bare m-HfO₂(-111) surface, C atom (bonded to 3 H and C; 3.8 Å above the adsorbate-free surface's top heavy atom; one of 2 alike) of intact adsorbed SiH3(NiPr2), surface concentration Γ = 0.76 nm⁻² / PBEsol ΔSCF on r2SCAN+rVV10 geometries (remark: its lab check passed, but had no case like this; at best metastable, as a reacted form is lower) / C 1s BE (vs. E_vac of the adsorbate-free surface, one-point calibration to experiment): 289.72 eV
Ru(0001) with no preadsorbed species, band of the Ru-F stretch of F bonded to Ru and W (2 modes per cell) at the reacting site after the step WF4* → WF3* + F* (earlier: WF6 dissociates at its bond to F, then the fragment gives F to the face), cell area 1.0 nm² / PBEsol (remark: not checked against measurements; the product may have lower forms) / out-of-plane IR intensity per cell: 7.4 km/mol
hexagonal lanthanum(III) oxide (P-3m1), Co_La defect, q = -2, S = 1, approximate C1 symmetry / HSE06 / total spin population on the Co atoms: 1.99 electrons / total spin population on the La atoms: -0.04 electrons / total spin population on the O atoms: 0.04 electrons
amorphous In-Ga-Zn oxide (In:Ga:Zn = 1:3:6), Zn atom (bonded to 4 O at 1.94 to 2.02 Å), defect-free, quenched sample 5 / r2SCAN with semicore states (remark: such values missed their lab check; a learned potential made the glass) / C_Q(⁶⁷Zn): 18.4 MHz
non-polar orthorhombic (Pbcn) HfO2 with La on 6.25% of the cation sites and compensating vacancies on 1.56% of the O sites, clamped to the polar phase's (001) plane at -3% biaxial strain, in its own lowest orientation, one quasi-random Hf30La2O63 cell / r2SCAN+rVV10 / effective coordination number of La: 5.9 / mean bond length around La: 2.369 Å / effective coordination number of Hf: 5.7 / mean bond length around Hf: 2.067 Å / effective coordination number of O: 2.8 / mean bond length around O: 2.072 Å
interstitial-type O defect near the boundary of non-crystalline HfO₂ on non-crystalline SiO₂, d = 4.0 Å from interface 1 into a-SiO₂, bonding: 2 O (q = +2), 3 Hf (q = -2) / HISS (remark: one site in one model; a metastable level in HSE06; the defect moves or rebonds away from this site; not converged with the cell's size; its depth differs with its charge; the same calculation in HSE06 missed its lab check) / thermodynamic transition level ε(-1/-2) relative to the valence band maximum of amorphous HfO₂: 1.66 eV
aqueous H₂O₂ etch step on an oxidized Hf nitride surface (cluster Hf(OH)₃-NHHf(OH)₃, Hf-N bond broken, O-O bond kept), 3 additional explicit water molecules, 1 M etchant, pathway in which the metal first binds the incoming group / ωB97M-V/SMD//B3LYP-D4 (remark: this method missed its lab check; the metal has fewer neighbors than in many solids, so may react far more easily than its film; the metal may hold too few waters; ωB97M-V's barriers on metals are below measured ones; forms with a further bridge, which can be much lower, were left out) / continuum solvation contribution to the Gibbs energy of activation at 25 °C: -16.7 kJ/mol / zero-point energy contribution to the Gibbs free energy of activation at 25 °C: -0.2 kJ/mol / thermal enthalpy contribution to the Gibbs free energy of activation at 25 °C: -0.7 kJ/mol / entropic component of the activation free energy (−TΔS, 25 °C): 0.3 kJ/mol
a free-standing (111) film of 6 cation layers cut from polar orthorhombic (Pca21) Hf0.5Zr0.5O2, polar axis c, Hf and Zr in alternate planes, with 1 × (OH⁻ added on the positive face and H⁺ added on the negative face), doped with 1 Sr for Hf and 1 O vacancy per 45 Å² cell, dopants in the outermost cation layer at the polarization's negative face / r2SCAN+rVV10 (remark: this method missed its lab check; includes a lasting rearrangement of the host; the doped film is only metastable with the dopants in the middle; includes a rearrangement of a face with the dopants in the middle) / E_seg relative to the middle of the film (negative means favorable): -2.459 eV per Sr
TaAl3 (I4/mmm), D022 structure, in shear on (001) along [010], other stresses relaxed / r²SCAN (remark: past the first instability in r2SCAN) / lowest phonon frequency at 24.5% shear strain (small-supercell wavevectors, translational modes excluded, negative if imaginary): -1.73 THz
zinc-blende SiGe (F-43m), B on Si's site next to a vacancy of Si, an ordered alloy, net spin 1 μB at charge -2 and 0 μB at charge -3 / HSE06 (remark: the spin is unsure; the same atoms are lower as another defect; the pair isn't bound at some charges; such barriers missed their lab check, and real ones can be far lower) / Eb,n (classical, CC diagram, q = -2 before capture): 0.02 eV / Marcus barrier height for electron trapping at the defect with charge -2: 0.02 eV / Marcus barrier for hole capture in charge state -3: 1.17 eV
RhAl (Pm-3m), dissolved V, rich limits set by the pure elements or spontaneous vacancies, ignoring other compounds / optB86b-vdW on r2SCAN geometries (remark: the same calculation in r2SCAN missed its lab check; this route is in doubt) / Q (V_Rh mechanism, equilibrium, Rh-rich, from the most stable site): 7.18 eV / equilibrium activation energy for diffusion by the Rh vacancy mechanism, relative to its most stable site (Al-rich limit): 3.31 eV
a single Rh adatom on Mo(211) / transition-state theory on RPBE with r2SCAN+rVV10's prefactor (remark: the same calculation in r2SCAN+rVV10 missed its lab check on barriers) / hopping rate per path in the easiest direction at 25 °C: 550000 s⁻¹ / hopping rate per path in the easiest direction at 100 °C: 1.1e+07 s⁻¹ / hopping rate per path in the easiest direction at 250 °C: 3.6e+08 s⁻¹ / hopping rate per path in the easiest direction at 400 °C: 2.5e+09 s⁻¹
amorphous In-Zn oxide (In:Zn = 1:2), Zn atom (with a share of the trapped electrons; neighbours O at 1.99, 2.00 and 2.44 Å; nearest metal Zn at 2.41 Å; 1.46 Å from the defect) at an O vacancy with one H 2.9 Å away (charge -1; as H on metal; the missing O was bonded to 1 In and 3 Zn; the metals nearest to the vacant site are Zn at 1.5 Å, Zn at 1.6 Å, Zn at 1.9 Å, In at 2.7 Å and In at 2.9 Å) / r²SCAN (remark: not checked against measurements; a learned potential made the glass; metals trap two of the electrons, and in HSE06 such forms are almost never as stable as charge +1; without the cell's charged background, about 0.2 eV higher per unit of positive charge; with the core hole its sign may differ) / initial-state Zn 1s binding energy relative to the average for zinc in the defect-free film: 1.37 eV / initial-state contribution to the Zn 1s binding energy shift, referenced to the same atom with no defect present: 1.17 eV
the gas-phase addition MoO2(acac)2 + N2H4 → MoO(NH2NH)(acac)2(OH), acac: acetylacetonate / transition-state theory with Eckart tunneling on ωB97M-V//ωB97X-D3(BJ) (remark: not checked against measurements; part of the path wasn't followed, so the barrier may be higher; may be far slower at low pressure) / log10 of the reaction efficiency k/k_coll at 100 °C in the high-pressure limit: -21.1 / log10 of the reaction efficiency k/k_coll at 200 °C in the high-pressure limit: -18.1 / log10 of the reaction efficiency k/k_coll at 300 °C in the high-pressure limit: -16.0 / log10 of the reaction efficiency k/k_coll at 400 °C in the high-pressure limit: -14.5
interphase-boundary diffusion of Ru along coincidence-matched Cu(111)/Ta-terminated WC-prototype TaN(0001), 4:3 supercell match, relative rotation 30°, with the strain (-0.6% and -0.6%) applied to TaN / RPBE (remark: the same calculation in r2SCAN missed its lab check; an idealized interface; may depend on the cell's width) / Ea along [-101], with any defect formation energy included: 1.58 eV / Ea along [1-21], with any defect formation energy included: 1.58 eV / change in diffusion activation energy from bulk to boundary (direction of lowest activation energy): -0.63 eV / ΔQ + E_seg for the direction of lowest activation energy, with ΔQ = Qgb − Q_bulk: -1.66 eV
amorphous In-Zn oxide (In:Zn = 2:1), In atom (with a share of the trapped electrons; neighbours O at 2.11, 2.21, 2.27 and 2.52 Å; nearest metal In at 2.86 Å; 1.65 Å from the defect) at an O vacancy (charge 0; the missing O was bonded to 3 In and 1 Zn; nearest metals In at 1.6 Å, Zn at 1.8 Å, In at 2.0 Å, In at 2.9 Å and In at 3.7 Å) / LAK ΔSCF on r2SCAN geometries (remark: not checked against measurements; a learned potential made the glass; includes a lasting rearrangement of the glass) / indium 3d core-level binding energy minus its mean value in the film without defects: -0.06 eV
M-phase (P21/c) ZrO₂ (-111) film with 6 layers of metal ions and vacuum on both sides, bare, doped with 2 N for O and 1 O vacancy per 44 Å² cell, dopants in the second cation layer / r2SCAN on r2SCAN+rVV10 geometries (remark: not checked against measurements; includes a move of the O vacancy to the surface) / dissolution energy of N from NH₃ with formation of H₂O: 2.749 eV per N / vacuum-level offset of the doped film minus that of the undoped film (dopant-side face relative to the opposite face): -0.46 eV
single W impurity in porous organosilicate glass (SiCOH) with methyl groups numbering two-thirds of the Si atoms, q = +1 e, averaged over the simulation cells / DD-PBE0 on r2SCAN geometries (remark: not checked against measurements; the glass is a bond-switching model; a saddle is unconfirmed; an electronic state is unsure; a lower path may be missing) / migration energy barrier to a distance of 10 Å, referenced to the lowest site: 2.66 eV
adsorbate-free Y₂O₃(111) in the bixbyite structure, C atom (in C5H7O2; bonded to 3 H and C; one of 2 alike) of reacted acetylacetone (enol) (split into C5H7O2 (on Y) and H (on O)), surface concentration Γ = 0.52 nm⁻² / r2SCAN ΔSCF on r2SCAN+rVV10 geometries (remark: its lab check passed, but had no case like this; other products may be lower) / C 1s BE (vs. E_vac of the adsorbate-free surface, one-point calibration to experiment): 290.40 eV
CH₂CHCHCH(a) → CH₂CHCCH(a) + H(a) on the Rh(100) facet / rev-vdW-DF2 (remark: not checked against measurements) / reaction energy E_rxn, non-interacting separate adsorbates: -0.34 eV
CdTe (F-43m), in biaxial tension in (100), equal strains in the plane, free along its normal / r²SCAN (remark: past the first instability in r2SCAN) / minimum acoustic tensor eigenvalue ρv² under 20% biaxial strain: 4.2 GPa / minimum acoustic tensor eigenvalue ρv² under 22% biaxial strain: 2.9 GPa / minimum acoustic tensor eigenvalue ρv² under 24% biaxial strain: 1.5 GPa
porous carbon-doped oxide (SiCOH) with a methyl-to-silicon ratio of 2:3 (Si₂₇C₁₈O₄₅H₅₄ supercell), reaction Si-O + CH3OH → Si-OCH3 + H-O of one molecule with one Si-O bond, product of attack on a representative 1.61 Å Si–O bond, attacked Si initially coordinated by 4 O, leaving O by 2 Si at 143° to that bond / r2SCAN+rVV10 (remark: the glass is a bond-switching model) / d(Si–O) between the attacked and leaving atoms: 3.31 Å / internuclear distance r between the attacked silicon and the oxygen of the attacking molecule: 1.63 Å / r(O_mol···H_transferred): 1.84 Å / distance between the leaving O and the transferred H: 0.97 Å
hafnium zirconate (Pc), La_Zr-V_O, O position, neighbour shell 1 Hf + 2 Zr averaging 2.11 Å, spin moment 1 μB at q = 0, 0 μB at q = -1 / DD-r2SCAN (remark: the host also self-traps holes; such values missed their lab check) / emission bandwidth at 0 K for hole capture by a center of charge -1: 0.49 eV
the transition state of the gas-phase addition RuOF4 + N2H4 → Ru(NH2NH)(OH)F4, triplet path / ωB97X-D3(BJ) / modulus of the imaginary frequency ω‡: 132 cm^-1 / total Hirshfeld charge of the reactant 1 fragment: -0.26 e / net spin population (α − β) on the first reactant moiety: 1.03
otherwise uncovered AlN(10-10), reaction OH* → O* + H* (decomposition of an adsorbed fragment; the group's H moves to a surface N atom that is three or more bonds from its site, and its O atom bonds to a surface Al atom that is two bonds from its site) at two bonded surface atoms (Al-OH and N-H), 1.23 nm² supercell / transition-state theory on RPBE//r2SCAN+rVV10 (remark: r2SCAN+rVV10 missed its lab check on barriers) / decadic logarithm of the unimolecular rate constant in s⁻¹ for barrier crossing at 1100 °C: 7.9 / decadic logarithm of the unimolecular rate constant in s⁻¹ for barrier crossing at 1350 °C: 8.6 / decadic logarithm of the unimolecular rate constant in s⁻¹ for barrier crossing at 1600 °C: 9.1
amorphous In-Ga-Zn oxide (In:Ga:Zn = 2:1:2), In atom (bonded to 5 O at 2.03 to 2.53 Å), defect-free, quenched sample 7 / LAK on r2SCAN geometries (remark: such values missed their lab check, which had only other elements; a learned potential made the glass) / C_Q(¹¹⁵In): -196 MHz
amorphous InGaZnO₄ generated with a cooling rate of 3 K/ps, Ga atom (bonded to 5 O; 3.59 Å from the defect) at interstitial H (charge +1; as a hydroxyl; nearest metals Ga at 2.3 Å, Ga at 2.6 Å, In at 2.8 Å, Zn at 2.9 Å and In at 3.0 Å) / r²SCAN (remark: such values missed their lab check; a learned potential made the glass; includes a lasting rearrangement of the glass) / ⁷¹Ga quadrupolar coupling constant C_Q: -2.3 MHz / asymmetry parameter of the nuclear quadrupole interaction: 0.50
the reaction CoH(PF3)4(g) + 1/4 HCHO(g) → Co(s) + 4 PF3(g) + 1/4 CH4(g) + 1/4 H2O(g) / r2SCAN+rVV10//rev-vdW-DF2 (remark: this method missed its lab check, putting depositions too far uphill) / reaction energy (electronic): 2.20 eV / ΔrG at 200 °C, pi = 1 bar for every gas: -0.49 eV / ΔrG at 300 °C, pi = 1 bar for every gas: -1.01 eV / ΔrG at 400 °C, pi = 1 bar for every gas: -1.52 eV
zinc blende ZnSe (F-43m), Al_Zn-V_Zn, lowest-energy configuration for each charge state / HSE06 (remark: not checked against measurements) / CTL (0/-1) referenced to the valence band edge, cell volume changed hydrostatically by -1.5%: 0.384 eV / CTL (0/-1) referenced to the valence band edge, cell volume changed hydrostatically by +1.5%: 0.433 eV / Ev-referenced 0/-1 charge-state transition energy at -2% biaxial strain in the (001) plane, most favourable orientation: 0.364 eV / Ev-referenced 0/-1 charge-state transition energy at +2% biaxial strain in the (001) plane, most favourable orientation: 0.364 eV / thermodynamic transition level (0/-1) relative to the valence band maximum, uniaxial stress along [110] giving -1% strain, energetically preferred orientation: 0.378 eV / thermodynamic transition level (0/-1) relative to the valence band maximum, uniaxial stress along [110] giving +1% strain, energetically preferred orientation: 0.394 eV
cyclo[C(CF₃)CHC(CF₃)OSiO]* → SiOC(CF₃)(CHC(CF₃)(O))* over the (111)-oriented Ir surface / rev-vdW-DF2 (remark: this method missed its lab check) / barrier height from the adsorbed reactant to the transition state: 0.49 eV
zinc blende gallium monophosphide, V_P defect, net magnetization 1 μB (q = 0), 0 μB (q = -1) / r²SCAN (remark: one charge is never the lowest (negative U); such energies were too low in their lab check) / vertical PL energy, conduction band electron captured by the defect at q = 0: 0.30 eV / vertical photoionization energy for electron emission from charge state -1: 1.49 eV / photon energy of vertical emission on hole capture at charge -1, if radiative: 0.36 eV / E_abs for hole photoemission to the valence band from q = 0 (vertical): 1.55 eV
4H-carborundum (P6₃mc), Ga_Si-V_C, 4H polytype, charge 0, spin 1/2, on the hexagonal site of Si and the quasi-cubic site of C, about Cs symmetry, nucleus: Ga with 3 C at 1.98 to 2.00 Å, part of the defect, 3.11 Å from the atom with the most spin / HSE06 (remark: rough, as it's sensitive to the k-mesh; the isotropic part lacks core polarization) / ⁶⁹Ga isotropic hyperfine coupling: -55.3 MHz / axial hyperfine coupling constant b of ⁶⁹Ga (with A∥ = a + 2b): -3.36 MHz